DFT results

Mg$_{3}$N$_{2}$ [R$\bar{3}$c, no. 167] (uniaxial strain ∥ [0001]: +1%) was studied in r2SCAN meta-GGA (remark: without LO-TO splitting), where its highest optical phonon frequency at Γ equals 568 cm^-1. Within GGA-PBEsol, Ti2CoRuPt2Al2 [C222, No. 21] (remark: doubtful: the cell and its end members may not have kept one structure) is found to have a ΔH$_{mix}$ relative to TiCoPtAl (I$\bar{4}$m2) and TiRuPtAl (I$\bar{4}$m2) of 9.820 meV/atom. Ag2ZnCd [I-4m2] (on the lattice of Ag2ZnIn) was studied in SOGGA11, where its average DOS within approximately ±0.2 eV of the Fermi level equals 0.303 states/eV per atom and its ⟨v$_{F}$⟩ equals 12.48 10⁵ m/s. Within LDA (VWN), Ta$_{2}$Co [I4/mcm, no. 140] is found to have an average DOS within approximately ±0.2 eV of the Fermi level of 0.852 states/eV per atom. Within evGW@r²SCAN, CuGeF6 [P-1] (-0.5% biaxial strain in the (001) plane) is found to have a computed E$_{g}$ of 9.33 eV. YRhTe [F$\bar{4}$3m, no. 216] was studied in SevenNet-0 (machine-learned potential), where its bulk modulus B$_{0}$ equals 109 GPa. ordered K$_{2}$Te$_{0.5}$Se$_{0.5}$ [P4/mmm, no. 123] was studied in HSE06 hybrid DFT, where its volume per atom equals 41.9 Å³/atom. Hf2ReS3Te3 [P3m1, #156] was studied in vdW-DF-cx (remark: doubtful: it includes the strain energy of another functional's geometry), where its enthalpy of formation equals -0.80 eV atom⁻¹. Within PET-OMat-S (machine-learned potential), AuInTe4 [C2/m] (+3% biaxial strain in the (001) plane, other dimensions held) (remark: without LO-TO splitting) is found to have a highest optical phonon frequency at Γ of 176 cm^-1. TiSiO$_{4}$ [I4$_{1}$/a, no. 88] was studied in GGA-PBEsol, where its volume per atom equals 8.8 Å³/atom. CsLiSnBr$_{2}$Cl$_{4}$ [C2, no. 5] was studied in MACE-MPA-0+D3(BJ) (machine-learned potential), where its transverse elastic wave velocity in the polycrystal equals 1.106 km s⁻¹ and its Debye temperature (elastic) equals 115.3 K. MnLi$_{5}$ [Cmmm, no. 65] was studied in GGA-PBEsol (remark: not the ground state), where its bulk modulus B$_{0}$ equals 19 GPa. Within HISS, TaNb$_{2}$Ru$_{2}$N$_{5}$ [P3m1, no. 156] is found to have a computed E$_{g}$ of 0.00 eV. RbScPH [P63mc] was studied in HSE06 hybrid DFT, where its computed lowest direct bandgap equals 2.909 eV. Within PET-OMAD-S (machine-learned potential), PdAlSn [F$\bar{4}$3m, no. 216] is found to have a Hill-averaged shear modulus G$_{H}$ of 32.62 GPa, a Hill Young's modulus E$_{H}$ of 88.03 GPa, a highest Γ-point phonon frequency of the simulation cell of 245.7 cm^-1, a ΔH$_{mix}$ relative to PdAl$_{2}$ (Fm$\bar{3}$m) and PdSn$_{2}$ (Fm$\bar{3}$m) of -9.735 meV/atom, a Hill-averaged Poisson ratio of 0.349 and a longitudinal sound velocity v$_{l}$ (polycrystalline) of 4.414 km s⁻¹. MgBiS$_{2}$Br [C2/m, no. 12] was studied in r²SCAN+D3(BJ)-ATM (remark: doubtful: it includes the strain energy of another functional's geometry), where its enthalpy of formation equals -1.20 eV atom⁻¹.